Calculated properties

crystal, symmetry, theory, electronic permittivity by r2SCAN, measured
Bi4As4O11S, "P1, No. 1", r2SCAN, 5.37, -
ZrSnO4, Pmmm, r2SCAN, 4.38, -
MgBeSn2P4, I-4, r2SCAN, 9.18, -
AlBP2, "I-42d, No. 122", r2SCAN, 9.01, -
Cd2ZnSe2S, "Cmc2_1, No. 36", r2SCAN, 6.06, -
SrMg(TeO3)2, "Pnma, No. 62", r2SCAN, 3.76, -
beryllium molybdate, "I-4, No. 82", r2SCAN, 2.52, -
RbSnBi, "C222_1, No. 20", r2SCAN, 14.45, -
CaCN2, R-3m, r2SCAN, 3.23, -
beryllium aluminate, "Fd-3m, No. 227", r2SCAN, 2.99, -
Cs2SrGeO4, "P2_1/m, No. 11", r2SCAN, 3.01, -
Mg2Zr5O12, P-1, r2SCAN, 4.36, -
2H-molybdenum diselenide, -, r2SCAN, 13.11, "electronic permittivity 17.1 (2H, in the basal plane, infrared reflectivity)"
Be2TeSe, "I-42d, No. 122", r2SCAN, 6.34, -
MgGa2SiN4, "I-42m, No. 121", r2SCAN, 4.78, -
Ga2Si2As2TeSe, P3m1, r2SCAN, 9.07, -